hexagonal KMgHF2 (#194) / r2SCAN+rVV10 / modulus of rigidity (G): 34 GPa / elastic modulus (E): 86 GPa
cubic IrSi2 (#225) / r2SCAN+rVV10 / modulus of rigidity (G): 27 GPa / elastic modulus (E): 79 GPa